Relaxed structures from a DFT study of an N vacancy near the interface of SiO2 on the polar faces of Al0.25Ga0.75N

They can include metastable forms and reference structures, such as a clean host or a free molecule. Learned potentials proposed many of the starting structures, and made any amorphous part.

A periodic cell (Al20Ga59H6N74O73Si33, charge +1), relaxed in HSE06:
265
Lattice="11.4786 0 0 -0.4415 11.4701 0 0.8757 -0.6175 24.9292" pbc="T T T"
N 2.282 8.821 0.447
N 8.471 7.17 0.5
N 4.593 11.048 0.593
N 9.375 4.145 0.695
N 3.272 5.701 0.726
N 0.137 6.43 0.71
N 5.401 7.912 0.694
N 6.215 4.877 0.752
N 10.733 9.547 0.844
N 7.75 10.301 0.849
N 1.856 0.398 0.873
N 10.343 1.123 0.943
N 7.193 1.889 0.876
N 1.009 3.378 0.859
N 4.106 2.679 0.966
Ga 8.001 5.395 1.247
Ga 10.269 7.696 1.227
Ga 4.07 9.28 1.206
Ga 6.762 0.069 1.344
Ga 3.717 0.832 1.314
Ga 11.128 4.683 1.335
Ga 1.898 7.016 1.259
Ga 7.19 8.494 1.306
Al 1.031 10.046 1.27
Ga 8.979 2.38 1.404
Ga 2.761 3.959 1.427
Al 4.994 6.155 1.378
Al 9.458 10.839 1.421
Al 0.566 1.639 1.459
Ga 5.88 3.156 1.504
N 7.997 5.43 3.244
N 10.239 7.699 3.209
N 4.074 9.207 3.218
N 1.07 9.963 3.198
N 6.736 0.072 3.3
N 3.693 0.839 3.295
N 0.595 1.629 3.329
N 11.136 4.67 3.289
N 4.972 6.197 3.287
N 1.941 6.99 3.259
N 7.122 8.465 3.256
N 9.406 10.775 3.3
N 8.932 2.39 3.352
N 5.872 3.186 3.421
N 2.777 3.978 3.368
Ga 10.744 9.481 3.837
Ga 1.917 0.307 3.862
Ga 10.283 1.107 3.902
Ga 4.088 2.638 3.948
Ga 1.001 3.424 3.941
Ga 9.355 4.193 3.914
Al 6.285 4.953 3.921
Al 3.228 5.726 3.909
Ga 0.131 6.463 3.857
Ga 8.474 7.202 3.877
Al 5.387 7.968 3.856
Al 2.352 8.737 3.867
Ga 7.62 10.255 3.894
Ga 4.538 10.998 3.904
Ga 7.169 1.854 3.964
N 1.899 0.316 5.821
N 10.268 1.096 5.843
N 6.282 4.939 5.827
N 3.193 5.72 5.829
N 0.144 6.428 5.84
N 8.472 7.221 5.834
N 5.37 8.001 5.777
N 2.364 8.71 5.804
N 10.722 9.487 5.792
N 7.141 1.816 5.909
N 4.074 2.626 5.904
N 0.966 3.43 5.887
N 9.399 4.195 5.868
N 7.568 10.288 5.856
N 4.552 10.981 5.879
Ga 0.564 1.602 6.423
Ga 8.931 2.38 6.437
Al 11.139 4.677 6.433
Al 1.883 6.954 6.397
Ga 10.252 7.712 6.42
Al 4.099 9.23 6.433
Ga 1.005 9.998 6.41
Ga 9.373 10.763 6.402
Al 6.715 0.062 6.468
Ga 3.663 0.814 6.462
Ga 5.854 3.158 6.508
Ga 2.75 3.924 6.475
Ga 8.036 5.441 6.503
Ga 4.976 6.222 6.485
Ga 7.133 8.488 6.475
N 11.133 4.644 8.328
N 1.883 6.928 8.313
N 9.359 10.753 8.338
N 6.686 0.076 8.375
N 3.634 0.842 8.436
N 0.587 1.562 8.369
N 8.918 2.367 8.363
N 10.212 7.722 8.368
N 7.083 8.46 8.443
N 4.127 9.208 8.368
N 0.996 10.048 8.38
N 5.817 3.184 8.488
N 2.784 3.873 8.471
N 7.981 5.417 8.463
N 5.019 6.216 8.494
Ga 10.247 1.077 8.918
Ga 0.064 6.443 8.919
Ga 2.326 8.73 8.875
Al 1.889 0.338 8.953
Ga 7.17 1.849 9.036
Al 4.098 2.592 8.998
Ga 0.95 3.355 8.978
Ga 9.358 4.146 9.001
Ga 3.238 5.692 8.99
Ga 10.672 9.498 8.974
Ga 7.585 10.267 8.989
Ga 4.51 11.007 9.005
Al 6.28 4.922 9.144
Ga 8.451 7.214 9.086
Al 5.383 7.979 9.129
N 1.861 0.327 10.838
N 10.245 1.104 10.82
N 11.578 6.469 10.841
N 2.282 8.672 10.824
N 4.061 2.582 10.899
N 9.4 4.099 10.92
N 7.614 10.292 10.893
N 7.239 1.853 10.974
N 0.952 3.28 10.995
N 8.46 7.227 11.033
N 10.685 9.525 10.965
O 4.399 10.923 11.034
N 6.28 4.912 11.113
N 3.156 5.702 11.059
N 5.293 8.044 11.095
Al 1.802 6.942 11.215
Ga 2.724 3.861 11.251
Ga 0.998 10.014 11.263
Al 0.488 1.474 11.481
Al 9.002 2.362 11.517
Ga 11.146 4.673 11.53
Ga 9.363 10.823 11.47
Ga 5.853 3.058 11.612
Ga 7.152 8.547 11.646
Ga 3.544 0.879 11.74
Ga 8.137 5.401 11.686
Ga 10.249 7.717 11.708
Al 3.892 9.228 11.68
Ga 4.971 6.215 11.832
Ga 6.907 0.166 11.883
O 11.683 0.9 13.092
H 3.33 0.694 13.24
O 5.57 2.114 13.163
O 9.309 2.159 13.21
O 11.457 5.165 13.243
H 10.486 7.87 13.22
O 2.97 9.283 13.191
O 8.789 5.344 13.37
O 7.313 9.013 13.422
O 9.002 11.089 13.617
O 4.941 6.161 13.65
Si 7.361 10.564 13.832
Si 10.298 1.096 13.9
Si 10.165 5.278 14.204
Si 5.33 2.535 14.697
Si 3.164 9.314 14.816
O 3.791 3.038 14.851
O 6.462 3.668 14.949
O 4.207 10.529 14.964
Si 4.305 6.411 15.118
O 10.252 4.009 15.193
O 2.977 5.445 15.247
O 10.212 6.565 15.214
O 3.807 7.927 15.249
O 6.801 10.864 15.31
O 10.719 1.478 15.407
O 1.258 3.305 15.637
O 5.571 1.345 15.758
Si 2.757 3.915 15.752
O 1.858 9.506 15.765
Si 5.754 -0.246 15.895
Si 11.177 2.958 15.962
O 7.942 5.56 16.042
Si 7.303 4.07 16.258
O 5.291 6.276 16.416
Si 9.096 6.677 16.369
O 8.692 8.254 16.536
O 10.93 9.689 16.676
O 8.338 2.933 16.75
Si 0.989 9.399 17.143
O 3.187 3.862 17.288
Si 9.49 9.396 17.379
O 5.063 10.677 17.376
O 10.802 3.009 17.544
O 6.232 4.139 17.473
O 8.562 10.704 17.651
Si 5.778 5.643 17.845
O 9.643 6.241 17.827
O 1.089 7.958 17.924
Si 9.263 2.913 18.094
O 1.49 10.551 18.191
O 7.085 6.255 18.63
Si 3.22 4.616 18.71
O 4.517 5.585 18.839
O 9.068 1.547 18.909
O 1.918 5.561 18.869
O 9.894 8.896 18.866
Si 5.462 -0.408 18.952
Si 8.535 0.033 19.012
Si 8.614 5.756 18.985
O 4.523 0.901 19.129
O 8.808 4.143 19.055
O 6.965 0.033 19.277
Si 1.464 7.068 19.251
Si 1.73 -0.391 19.723
O 3.36 3.405 19.746
O 4.529 9.749 19.788
O 2.126 1.154 19.961
O 2.719 7.801 19.954
Si 3.594 1.85 20.072
O 11.237 10.852 20.142
Si 10.015 9.813 20.199
O 11.714 6.865 20.318
O 8.712 10.743 20.304
O 9.066 6.432 20.369
Si 3.335 9.1 20.688
O 2.187 10.232 20.759
Si 10.328 7.108 21.114
O 10.17 8.703 21.341
O 4.337 1.919 21.501
O 5.757 -0.247 22.104
O 3.65 8.651 22.226
Si 5.224 1.173 22.602
O 10.187 6.478 22.64
O 5.349 4.198 23.232
O 1.568 7.297 23.244
O 6.141 8.63 23.185
O 11.484 4.242 23.307
O 6.42 1.94 23.387
O 10.169 1.905 23.401
O 8.775 4.11 23.395
O 2.748 4.696 23.352
O 7.408 6.254 23.399
O 1.524 0.861 23.521
Si 2.707 8.369 23.534
Ga 5.998 10.37 23.525
O 8.183 -0.571 23.588
O 4.673 6.605 23.552
O 8.729 8.324 23.553
O 4.101 0.672 23.74
Ga 7.01 3.714 23.724
Ga 1.181 5.56 23.677
Si 8.966 6.742 23.683
O 2.021 9.854 23.671
O 10.317 10.34 23.66
Si 10.195 3.45 23.805
Si 4.197 5.071 23.849
Si 6.149 7.222 23.843
Ga 11.258 0.585 23.885
Si 2.704 -0.063 24.04
Si 8.84 9.843 24.009
H 8.028 1.246 24.782
H 1.912 2.741 24.765
H 11.553 9.026 24.754
H 5.076 2.099 24.883

A periodic cell (Al20Ga59H6N74O73Si33, charge +1), relaxed in HSE06:
265
Lattice="11.4786 0 0 -0.4415 11.4701 0 0.8757 -0.6175 24.9292" pbc="T T T"
N 8.508 7.168 0.501
N 2.317 8.828 0.469
N 4.638 11.058 0.617
N 9.419 4.148 0.712
N 3.309 5.706 0.749
N 0.177 6.436 0.737
N 5.434 7.923 0.715
N 6.253 4.883 0.77
N 1.903 0.406 0.89
N 7.24 1.895 0.896
N 1.051 3.384 0.879
N 10.774 9.557 0.867
N 7.799 10.313 0.872
N 10.386 1.125 0.956
N 4.152 2.684 0.978
Ga 10.309 7.705 1.245
Ga 4.108 9.293 1.233
Ga 3.763 0.839 1.338
Ga 8.043 5.399 1.263
Ga 1.938 7.026 1.286
Ga 7.235 8.502 1.319
Al 1.073 10.056 1.296
Ga 6.809 0.076 1.371
Ga 9.029 2.385 1.427
Ga 2.805 3.962 1.448
Ga 11.17 4.689 1.361
Al 5.034 6.163 1.397
Al 0.609 1.644 1.476
Ga 5.925 3.162 1.522
Al 9.503 10.847 1.455
N 10.292 7.716 3.23
N 4.125 9.223 3.244
N 1.123 9.978 3.221
N 6.793 0.083 3.327
N 3.747 0.85 3.315
N 0.646 1.637 3.344
N 11.188 4.684 3.31
N 8.053 5.444 3.261
N 5.025 6.213 3.302
N 1.991 7.009 3.279
N 7.178 8.479 3.274
N 9.463 10.79 3.332
N 8.992 2.4 3.374
N 5.929 3.199 3.437
N 2.829 3.99 3.386
Ga 1.97 0.323 3.888
Ga 10.343 1.119 3.942
Ga 9.409 4.205 3.938
Al 6.34 4.97 3.934
Al 3.28 5.744 3.922
Ga 0.182 6.477 3.882
Ga 8.531 7.217 3.902
Al 5.443 7.984 3.876
Al 2.403 8.754 3.896
Ga 10.802 9.496 3.87
Ga 7.68 10.267 3.925
Ga 4.594 11.014 3.932
Ga 7.23 1.868 3.983
Ga 4.143 2.651 3.965
Ga 1.05 3.431 3.959
N 1.963 0.339 5.843
N 6.346 4.965 5.837
N 3.253 5.751 5.831
N 5.436 8.025 5.796
N 2.425 8.737 5.832
N 10.798 9.511 5.825
N 10.341 1.111 5.886
N 7.213 1.834 5.926
N 4.14 2.644 5.915
N 1.019 3.439 5.895
N 9.461 4.209 5.892
N 0.205 6.449 5.864
N 8.542 7.246 5.861
N 7.645 10.307 5.891
N 4.62 11.005 5.913
Al 1.946 6.978 6.425
Al 6.792 0.084 6.488
Ga 3.72 0.839 6.484
Ga 0.64 1.62 6.478
Ga 9.001 2.393 6.471
Ga 5.924 3.18 6.507
Ga 2.803 3.954 6.464
Al 11.205 4.693 6.455
Ga 8.102 5.463 6.518
Ga 5.033 6.244 6.499
Ga 10.324 7.741 6.458
Ga 7.197 8.507 6.502
Al 4.163 9.249 6.453
Ga 1.077 10.032 6.459
Ga 9.453 10.778 6.454
N 11.207 4.662 8.343
N 1.951 6.959 8.336
N 6.78 0.104 8.403
N 0.684 1.574 8.431
N 8.99 2.375 8.401
N 2.841 3.91 8.407
N 10.299 7.771 8.409
N 4.2 9.238 8.392
N 1.093 10.099 8.433
N 9.46 10.768 8.398
N 3.708 0.875 8.47
N 5.9 3.214 8.478
N 8.058 5.447 8.476
N 5.085 6.247 8.499
N 7.154 8.488 8.475
Ga 0.133 6.459 8.933
Ga 2.395 8.758 8.91
Ga 10.341 1.102 8.967
Al 4.147 2.673 8.956
Ga 1.056 3.391 9.035
Ga 9.437 4.166 9.009
Ga 3.303 5.682 9.02
Ga 7.68 10.288 9.019
Ga 4.595 11.041 8.966
Al 1.985 0.367 9.062
Ga 7.233 1.883 9.063
Al 6.345 4.955 9.129
Ga 8.536 7.244 9.098
Al 5.447 8.003 9.149
Ga 10.802 9.534 9.066
N 4.127 2.709 10.8
N 2.378 8.688 10.848
N 10.336 1.126 10.873
N 9.454 4.113 10.921
N 0.172 6.489 10.861
N 7.721 10.308 10.928
N 2.044 0.388 11.031
N 7.274 1.876 11.043
N 1.018 3.314 10.985
N 3.227 5.726 11.004
N 8.551 7.252 11.043
N 6.33 4.937 11.096
Al 1.893 6.95 11.149
N 5.351 8.095 11.14
N 10.864 9.577 11.07
O 4.501 10.985 11.084
Al 9.066 2.387 11.539
Ga 5.857 3.088 11.549
Ga 11.217 4.679 11.519
Ga 9.483 10.831 11.502
Ga 3.801 1.036 11.603
Al 0.578 1.549 11.559
Ga 2.766 3.911 11.638
Ga 8.177 5.416 11.645
Ga 1.197 10.046 11.575
Ga 10.353 7.737 11.735
Ga 7.233 8.548 11.656
Al 3.94 9.302 11.663
Ga 4.983 6.218 11.801
Ga 7.019 0.153 11.91
O 5.055 1.819 13.041
O 2.689 9.77 13.085
O 11.721 0.963 13.171
O 9.293 2.122 13.233
H 2.848 3.797 13.156
O 11.366 5.146 13.257
H 10.535 7.863 13.257
O 8.674 5.25 13.361
O 7.397 8.974 13.435
O 4.955 6.034 13.624
O 9.065 11.059 13.667
Si 10.302 1.09 13.937
Si 7.439 10.515 13.866
Si 10.057 5.235 14.177
Si 5.111 2.287 14.635
O 3.288 7.733 14.586
O 6.317 3.395 14.716
Si 2.982 9.301 14.673
O 4.356 10.11 14.885
Si 4.11 6.374 14.953
O 3.639 2.774 15.05
O 10.11 3.985 15.191
O 2.937 5.276 15.227
O 10.057 6.542 15.163
O 6.844 10.741 15.349
O 10.613 1.453 15.473
O 5.464 1.072 15.616
O 1.1 3.27 15.671
Si 2.624 3.793 15.798
O 7.702 5.58 15.846
O 1.856 9.542 15.799
Si 5.309 10.982 15.85
Si 11.022 2.956 15.997
Si 7.068 4.071 16.017
O 4.999 6.593 16.325
Si 8.897 6.65 16.265
O 8.59 8.248 16.493
O 10.885 9.633 16.627
O 8.077 3.005 16.69
O 5.864 4.27 17.082
Si 0.932 9.374 17.151
Si 9.431 9.37 17.325
O 4.937 10.54 17.336
O 2.952 3.782 17.353
O 10.562 3.057 17.552
Si 5.541 5.755 17.643
O 8.532 10.7 17.587
O 9.407 6.15 17.715
O 1.053 7.916 17.892
Si 9.003 2.952 18.035
O 1.406 10.517 18.216
O 6.872 6.258 18.464
Si 3.094 4.582 18.731
O 4.349 5.61 18.708
O 8.822 1.562 18.807
O 9.842 8.9 18.82
Si 8.438 0.012 18.93
Si 8.379 5.754 18.903
Si 4.918 10.976 18.905
O 8.509 4.14 19.032
O 1.788 5.509 18.953
O 4.46 0.846 19.084
O 6.874 -0.1 19.194
Si 1.349 7.038 19.256
Si 1.672 -0.409 19.751
O 3.366 3.389 19.77
O 4.427 9.685 19.766
O 2.095 1.134 19.969
O 2.583 7.768 19.995
Si 3.576 1.817 20.061
O 11.539 6.878 20.244
Si 9.931 9.82 20.161
O 8.655 10.786 20.232
O 11.18 10.829 20.169
O 8.872 6.463 20.26
Si 3.25 9.058 20.702
O 2.128 10.214 20.787
Si 10.148 7.102 21.034
O 9.992 8.694 21.295
O 4.359 1.867 21.468
O 5.791 -0.265 22.113
O 3.634 8.617 22.221
O 10.072 6.448 22.543
Si 5.253 1.159 22.593
O 6.141 8.635 23.202
O 5.368 4.196 23.253
O 11.483 4.294 23.313
O 1.565 7.31 23.284
O 6.446 1.941 23.367
O 10.226 1.917 23.409
O 8.793 4.1 23.421
O 2.772 4.695 23.376
O 7.401 6.252 23.421
O 1.562 0.863 23.538
Ga 6.036 10.376 23.548
O 8.222 -0.571 23.605
O 4.683 6.609 23.578
O 8.74 8.322 23.595
Si 2.724 8.365 23.561
O 4.137 0.679 23.744
Ga 7.03 3.709 23.74
Ga 1.214 5.566 23.707
Si 8.959 6.735 23.686
O 2.063 9.861 23.69
O 10.353 10.336 23.655
Si 10.225 3.46 23.823
Ga 11.295 0.582 23.9
Si 4.221 5.072 23.876
Si 6.157 7.231 23.868
Si 8.881 9.845 24.03
Si 2.744 -0.057 24.058
H 8.081 1.248 24.801
H 1.956 2.748 24.784
H 11.593 9.04 24.777
H 5.116 2.098 24.893

A periodic cell (Al20Ga59H6N74O73Si33, net moment 1 μB), relaxed in HSE06:
265
Lattice="11.4786 0 0 -0.4415 11.4701 0 0.8757 -0.6175 24.9292" pbc="T T T"
N 2.286 8.822 0.441
N 8.475 7.168 0.498
N 4.6 11.044 0.589
N 9.38 4.143 0.683
N 6.221 4.875 0.742
N 3.277 5.699 0.714
N 0.142 6.429 0.699
N 5.406 7.911 0.686
N 1.013 3.376 0.848
N 10.737 9.546 0.84
N 7.757 10.302 0.846
N 1.859 0.396 0.866
N 10.349 1.122 0.934
N 7.2 1.887 0.868
N 4.111 2.676 0.954
Ga 8.006 5.391 1.248
Ga 10.274 7.695 1.228
Ga 4.074 9.278 1.21
Ga 6.768 0.068 1.348
Ga 3.722 0.83 1.312
Ga 11.133 4.681 1.33
Ga 1.903 7.014 1.256
Ga 7.195 8.494 1.307
Al 1.034 10.045 1.272
Ga 8.985 2.379 1.402
Ga 2.766 3.956 1.42
Al 4.999 6.153 1.373
Al 9.464 10.838 1.424
Al 0.571 1.637 1.456
Ga 5.885 3.153 1.498
N 8.003 5.426 3.236
N 1.946 6.989 3.245
N 10.245 7.698 3.204
N 4.079 9.204 3.212
N 1.075 9.961 3.192
N 6.742 0.071 3.296
N 3.699 0.835 3.283
N 0.6 1.625 3.319
N 8.939 2.388 3.344
N 11.14 4.669 3.276
N 4.979 6.194 3.275
N 7.128 8.463 3.251
N 9.413 10.775 3.297
N 5.878 3.185 3.408
N 2.782 3.976 3.353
Ga 10.75 9.48 3.841
Ga 1.923 0.307 3.866
Ga 10.29 1.107 3.908
Ga 4.094 2.635 3.944
Ga 1.005 3.421 3.936
Ga 9.362 4.19 3.916
Al 6.289 4.95 3.921
Al 3.234 5.724 3.904
Ga 0.137 6.459 3.859
Ga 8.48 7.199 3.879
Al 5.392 7.964 3.858
Al 2.356 8.734 3.868
Ga 7.626 10.254 3.898
Ga 4.543 10.997 3.908
Ga 7.176 1.855 3.965
N 1.905 0.316 5.814
N 10.274 1.096 5.841
N 6.286 4.936 5.818
N 3.199 5.721 5.808
N 0.152 6.425 5.832
N 8.479 7.216 5.827
N 5.376 7.996 5.77
N 2.369 8.708 5.796
N 10.73 9.486 5.788
N 7.148 1.815 5.9
N 4.081 2.621 5.884
N 0.968 3.428 5.866
N 9.405 4.191 5.862
N 7.577 10.285 5.852
N 4.558 10.979 5.873
Ga 0.573 1.606 6.434
Ga 8.936 2.377 6.446
Al 11.147 4.671 6.438
Al 1.893 6.948 6.404
Ga 10.26 7.708 6.421
Al 4.106 9.226 6.433
Ga 1.015 10 6.417
Ga 9.383 10.763 6.407
Al 6.722 0.062 6.467
Ga 3.669 0.816 6.471
Ga 5.854 3.155 6.512
Ga 2.754 3.925 6.467
Ga 8.039 5.436 6.505
Ga 4.975 6.215 6.494
Ga 7.137 8.482 6.476
N 11.141 4.64 8.322
N 1.894 6.923 8.308
N 9.37 10.753 8.337
N 6.7 0.076 8.365
N 3.642 0.841 8.434
N 0.598 1.565 8.367
N 8.92 2.363 8.366
N 2.788 3.872 8.411
N 10.22 7.722 8.362
N 7.09 8.454 8.436
N 4.135 9.204 8.357
N 1.007 10.049 8.38
N 5.819 3.181 8.476
N 7.986 5.41 8.456
N 5.021 6.206 8.484
Ga 10.261 1.082 8.925
Ga 0.076 6.437 8.914
Ga 2.336 8.723 8.875
Al 1.898 0.345 8.964
Ga 7.164 1.851 9.046
Al 4.078 2.616 9.017
Ga 0.993 3.366 9.015
Ga 9.37 4.143 9.006
Ga 3.241 5.649 9.033
Ga 10.683 9.497 8.976
Ga 7.594 10.263 8.984
Ga 4.524 11.005 9.003
Al 6.279 4.915 9.146
Ga 8.46 7.205 9.081
Al 5.385 7.966 9.124
N 10.239 1.104 10.825
N 11.588 6.474 10.832
N 2.294 8.685 10.825
N 1.855 0.335 10.856
N 4.053 2.621 10.867
N 9.392 4.096 10.921
N 7.627 10.276 10.884
N 7.222 1.839 10.987
N 0.952 3.288 10.958
N 3.163 5.706 11.017
N 8.474 7.212 11.022
N 10.695 9.522 10.962
O 4.494 10.888 11.006
N 6.279 4.903 11.11
N 5.305 8.032 11.084
Al 1.826 6.935 11.178
Ga 1.009 10.02 11.263
Al 0.489 1.513 11.477
Al 8.986 2.357 11.518
Ga 11.165 4.656 11.507
Ga 9.37 10.82 11.461
Ga 5.808 3.044 11.602
Ga 7.161 8.524 11.626
Ga 2.711 3.857 11.658
Ga 8.126 5.39 11.684
Ga 10.264 7.706 11.696
Al 3.916 9.228 11.669
Ga 6.873 0.12 11.846
Ga 3.573 0.94 11.76
Ga 4.938 6.195 11.808
O 11.682 0.936 13.094
O 5.473 2.111 13.18
O 9.287 2.163 13.216
H 2.719 3.834 13.185
O 11.401 5.182 13.223
H 10.475 7.876 13.21
O 3.004 9.314 13.192
O 8.73 5.334 13.389
O 7.352 8.986 13.397
O 4.942 6.194 13.643
O 9.009 11.09 13.604
Si 7.373 10.538 13.804
Si 10.29 1.107 13.891
Si 10.124 5.281 14.191
Si 5.348 2.498 14.736
Si 3.169 9.317 14.817
O 6.471 3.656 14.94
O 4.214 10.527 15.005
O 3.829 2.92 15.069
Si 4.31 6.408 15.111
O 10.238 4.024 15.199
O 10.183 6.573 15.203
O 3.029 5.397 15.286
O 3.757 7.909 15.259
O 6.835 10.768 15.306
O 10.698 1.486 15.407
O 1.25 3.3 15.643
O 5.711 1.304 15.761
Si 2.758 3.88 15.8
O 1.854 9.525 15.763
Si 5.811 -0.288 15.901
Si 11.168 2.967 15.953
O 7.929 5.57 16.059
Si 7.293 4.076 16.254
O 5.309 6.314 16.41
Si 9.085 6.688 16.368
O 8.688 8.268 16.551
O 10.929 9.705 16.688
O 8.326 2.948 16.767
Si 0.993 9.412 17.141
O 3.093 3.862 17.362
Si 9.488 9.411 17.387
O 5.116 10.661 17.395
O 10.798 3.023 17.541
O 6.207 4.152 17.461
O 8.562 10.721 17.667
Si 5.771 5.662 17.834
O 9.638 6.257 17.828
O 1.092 7.97 17.927
Si 9.265 2.933 18.096
O 1.497 10.558 18.198
O 7.077 6.26 18.636
Si 3.21 4.639 18.752
O 4.508 5.613 18.827
O 9.079 1.569 18.92
O 1.916 5.587 18.945
O 9.897 8.917 18.877
Si 5.481 -0.392 18.957
Si 8.544 0.059 19.025
Si 8.609 5.771 18.985
O 4.531 0.915 19.117
O 8.811 4.16 19.065
O 6.975 0.067 19.305
Si 1.461 7.102 19.27
Si 1.743 -0.366 19.723
O 3.397 3.437 19.798
O 4.547 9.77 19.8
O 2.133 1.186 19.936
O 2.711 7.85 19.965
Si 3.608 1.867 20.068
Si 10.022 9.834 20.208
O 11.256 10.86 20.157
O 11.705 6.909 20.328
O 8.728 10.774 20.316
O 9.058 6.454 20.369
Si 3.347 9.136 20.701
O 2.216 10.286 20.771
Si 10.316 7.131 21.119
O 10.154 8.724 21.353
O 4.344 1.9 21.501
O 5.771 -0.257 22.108
O 3.659 8.671 22.235
Si 5.233 1.161 22.602
O 10.186 6.487 22.638
O 5.355 4.197 23.221
O 1.581 7.295 23.232
O 6.151 8.625 23.173
O 11.484 4.249 23.293
O 2.754 4.695 23.34
O 6.425 1.937 23.383
O 10.183 1.906 23.384
O 8.778 4.101 23.379
O 7.413 6.252 23.396
O 1.53 0.86 23.51
O 4.679 6.604 23.542
Si 2.711 8.372 23.537
Ga 6.005 10.361 23.534
O 8.189 -0.573 23.582
O 8.73 8.324 23.557
O 4.107 0.659 23.735
Ga 7.015 3.712 23.721
Ga 1.188 5.559 23.672
Si 8.969 6.744 23.686
O 2.01 9.851 23.666
O 10.321 10.341 23.651
Si 10.2 3.45 23.795
Si 4.202 5.07 23.841
Si 6.155 7.22 23.838
Ga 11.264 0.585 23.883
Si 2.705 -0.067 24.036
Si 8.847 9.844 24.009
H 8.036 1.24 24.774
H 1.916 2.737 24.754
H 11.558 9.026 24.75
H 5.084 2.095 24.871
